{"formula": "rock-salt TmAs", "sg": "Fm-3m", "xc": "r2SCAN+D4", "calculated VBM–CBM gap [eV]": 0.0}